Calculated properties

1. alpha-alumina (space group R-3c), (Si_Al–Zn_Al) defect complex, in its lowest form at each charge: HSE06 (remark: not checked against measurements) relaxation volume for q = +1, EF at the VBM 1.7 Å³, trace of the relaxation volume tensor for q = +1, EF at the CBM 9.9 Å³
2. wurtzite gallium nitride, (Sc_Ga–V_N) defect complex, in its lowest form at each charge: r2SCAN (remark: the spin is unsure; not checked against measurements) relaxation volume for q = -1, EF at the VBM 3.3 Å³, trace of the relaxation volume tensor for q = -1, EF at the CBM -2.5 Å³, change in formation energy per unit tensile biaxial strain in the (001) plane for charge state -1 with the Fermi level at the valence band maximum -16 meV/%, rate of change of the formation energy with uniaxial-stress tensile strain along [100], q = -1, Fermi energy at the valence band edge, lowest value over orientations -35 meV/%, maximum strain derivative of the defect formation energy over orientations, uniaxial tension along [100], charge state -1, Fermi level at the VBM 10 meV/%